calcium disulphide (CaS2) (I4/mmm); r2SCAN meta-GGA; CBM effective mass: 0.59 mₑ
MnO (R-3m), +2% uniaxial strain along [11-20]; DFT (PBEsol); CBM effective mass: 0.33 mₑ
Sc2Ga3Al3N8 (Pm); DFT (PBE); CBM effective mass: 0.27 mₑ
As4Se3S3, two-dimensional crystal, uniaxial Δa/a0 = +2%, with a the shortest lattice vector; DFT (PBE); CBM effective mass: 1.09 mₑ
Tl2ZnCl4 (P21); DFT-LDA (remark: doubtful: it relaxed to a cell whose proportions differ from the given one's by over 8%); CBM effective mass: 0.52 mₑ
Ta2Nb4O15 (Cm); r2SCAN meta-GGA (remark: doubtful); CBM effective mass: 1.31 mₑ
Na4SSe (P4/mmm), under biaxial strain of +2% in the (001) plane; DFT (PBEsol); CBM effective mass: 0.25 mₑ
dirubidium sulfide (Rb2S) (Pnma); mBJ; CBM effective mass: 0.42 mₑ